Simulation summary

When a substitutional manganese impurity at the zinc site (Mn<sub>Zn</sub>) in ordered ZnSe<sub>0.25</sub>S<sub>0.75</sub> (P-43m) (ordered alloy) is calculated with r2SCAN, the Mn–S nearest-neighbour bond length for charge +1 is 2.35 angstrom, the Δr(Mn) from the lattice site, q = +1 is 0.07 angstrom, the Mn–S nearest-neighbour bond length for charge 0 is 2.41 angstrom and the Δr(Mn) from the lattice site, q = 0 is 0.05 angstrom.